## 2H-YCuO2 in P63/mmc, -1.6% biaxial strain in the (10-10) plane
PBE0 results
calculated smallest direct gap: 4.817 eV

## phosphorus(III) chloride (PCl3) in P6_3
HSE06+D3 results
calculated smallest direct gap: 5.497 eV